Simulation summary

OFR2 gives scandium sulfide (Sc4S3) (Cmmm) (under +3.38% shear between [010] and [100]) a density of states within about 0.2 eV of the Fermi level of 0.515 states/eV per atom.

OFR2 gives CaLiGa3 (I-4m2) a density of states within about 0.2 eV of the Fermi level of 0.347 states/eV per atom.

HSE predicts that DyHgPb (F-43m) (remark: doubtful: the cells may be in different spin or electronic states, so their differences needn't come from the stated change) has a density of states within about 0.2 eV of the Fermi level of 2.149 states/eV per atom, a spin polarisation near the Fermi level of -91.48 % and a largest spin moment on one atom of 4.204 μB.

MS1 predicts that strontium rhodium phosphide (SrRh4P3) (P4/mmm) has a density of states within about 0.2 eV of the Fermi level of 0.314 states/eV per atom.

revTPSS gives sodium lanthanum lead oxide (NaLaPb2O6) (P4/mmm) a density of states within about 0.2 eV of the Fermi level of 0.205 states/eV per atom.

revTPSS gives rubidium potassium mercury antimonide (RbKHgSb) (P-6m2) a density of states within about 0.2 eV of the Fermi level of 0.534 states/eV per atom.

OFR2 gives intermetallic Rh2Cu3 (R-3m) a density of states within about 0.2 eV of the Fermi level of 0.854 states/eV per atom.

HSE predicts that RuNiSi (P4/nmm) (on the lattice of PtNiSi) has a density of states within about 0.2 eV of the Fermi level of 0.147 states/eV per atom, a spin polarisation near the Fermi level of -41.84 % and a largest spin moment on one atom of 1.367 μB.